Calculations on MgMnGa4Se8 (110) in P-4 (outermost layer a half-occupied layer of Ga2Se4, subsurface MgMnGa2Se4) with r2SCAN+rVV10 yield a surface energy averaged over both terminations of 0.73 J m-2, an energy of filled surface states above the top of the valence band of 0.88 eV and a directionally averaged mean tensile surface stress f of 0.4 N/m. Calculations on Hf5Si3 (10-11) in P63/mcm (outermost layer 2 Hf, subsurface Si and, on the other side, outermost layer Si, subsurface Hf) with DFT (r2SCAN) yield a surface energy averaged over both terminations of 2.24 J m-2 and a directionally averaged mean tensile surface stress f of 1.9 N/m. Calculations on the (010) surface of Y3Si5ON9 in Pbcm (ending in Y over 2 N (out of SiON2) and 2 Y and, on the other side, ending in SiO (out of SiON2) over 2 N) with DFT (r2SCAN) yield a surface energy averaged over both terminations of 2.16 J m-2, an energy of the lowest unoccupied surface state below the CBM of 0.61 eV and a directionally averaged mean tensile surface stress f of -1.4 N/m. With r2SCAN+rVV10, we obtain for the (20-1) surface of Na(CH4ON2)Cl·H2O in C2 (ending in H over O, H and H and, on the other side, ending in H over HCl) a surface energy averaged over both terminations of 0.29 J m-2, an energy of filled surface states above the top of the valence band of 0.26 eV and a directionally averaged mean tensile surface stress f of 0.2 N/m.